{"formula": "orthorhombic Mg₂Ga₆Al", "sg": "#38", "xc": "DFT-r2SCAN", "ħω_p [eV]": 7.01, "rms band velocity at the Fermi level [×10⁵ m/s]": 9.98, "ρλ [×10⁻¹⁶ Ω m²]": 10.7, "minimum plasma frequency [eV]": 6.48, "ω_p,max [eV]": 7.38, "ρλ product along the best axis [×10⁻¹⁶ Ω m²]": 10.3}
{"formula": "rhombohedral Na₂TlInI₆", "sg": "#146", "xc": "r2SCAN+rVV10", "mean net atomic charge of Na from Bader analysis [e]": 0.87, "mean net atomic charge of Tl from Bader analysis [e]": 0.59, "mean net atomic charge of In from Bader analysis [e]": 1.25, "mean net atomic charge of I from Bader analysis [e]": -0.59}
{"formula": "orthorhombic Tl₂P₂S₆", "sg": "#71", "xc": "DFT-r2SCAN", "E_form [eV/atom]": -0.42}
{"formula": "hexagonal V₃C₂As", "sg": "#194", "xc": "DFT-r2SCAN", "occupation n_4p per As atom": 3.6, "centroid of the occupied As 4p PDOS (E_F = 0) [eV]": -4.42}